Computed values

Ba2MgO3 (space group C2/c, monoclinic), (001) surface; r2SCAN; surface energy σ: 0.78 J m-2
MnFeNi2B4 (space group Pmm2, orthorhombic); r2SCAN, quasi-harmonic to first order; average linear CTE at 300 K (r2SCAN): 8.1 ppm/°C; r²SCAN mean coefficient of linear thermal expansion (CLTE) between 300 and 1000 K: 9.8 ppm/°C; average Grüneisen parameter at 300 K (r2SCAN): 1.56; r2SCAN thermal pressure coefficient at 300 K: 5.88 MPa/K
Ca2LaNdO4 (space group Imma, orthorhombic); r2SCAN; polarised reflectance contrast ΔR at 633 nm: 14 points; CIELAB a* − b*: -48
Zn3BeSe4 (space group P-43m, cubic), (100) surface; r2SCAN; surface energy σ: 0.66 J m-2
YZrTaN4 (space group Pnma, orthorhombic), (112) surface; PBEsol; surface energy σ: 1.62 J m-2
LiZn2GaO4 (space group I-4, tetragonal), temperature: 300; Boltzmann equation in PET-MAD, on a structure that the potential relaxed and DFT didn't; relative weight of the Wigner coherence term in κ_lat at 300 K (BTE with an ML interatomic potential): 0.79 %; 4-phonon scattering normalised by total scattering for heat-transporting modes at 300 K (phonon Boltzmann equation, MLFF): 5.7 %; phonon mean free path at 50% cumulative lattice thermal conductivity at 300 K (BTE, machine-learning potential): 90.3 nm; BTE-calculated a-axis lattice thermal conductivity κL at T = 300 K using a machine learning potential (MLP): 20.99 W/m·K; b-axis lattice thermal conductivity at 300 K (machine-learned interatomic potential, phonon BTE): 20.99 W/m·K; lattice thermal conductivity κL in the c direction at 300 K from the phonon BTE with a machine learning interatomic potential: 19.46 W/m·K
CdGe8S (space group R3m), (01-12) surface; r2SCAN (remark: may be polar); surface energy σ: 0.98 J m-2
calcite LuBO3 (space group R-3c); r2SCAN; average sound velocity vm: 3.50 km/s; highest acoustic velocity v_max over all propagation directions: 6.91 km/s; slowest speed of sound in any crystal direction: 2.66 km/s; longitudinal acoustic impedance of the polycrystalline aggregate: 41.8 MRayl; minimum lattice thermal conductivity at 300 K (Cahill model): 1.16 W/m·K